DFT results

- GaN(0001):H, reaction GaH(g) + H* → GaH2* (insertion in a surface bond) at a surface Ga atom, θ_H = 0.75 ML, cell area 1.05 nm²: RPBE//r2SCAN+rVV10 (remark: not checked against measurements) activation barrier relative to the adsorbed state 1.58 eV, saddle-point energy relative to the separated reactants -0.32 eV, reverse activation energy 1.31 eV